At the r2SCAN meta-GGA level, DyAu2Al2 (P4/nmm) shows a modulus of rigidity (G) of 39.0 GPa, a modulus of elasticity of 105 GPa, a Poisson's coefficient ν of 0.35, a density ρ of 10.5 g/cm^3, a bulk modulus of 114 GPa and a universal elastic anisotropy index of 0.16.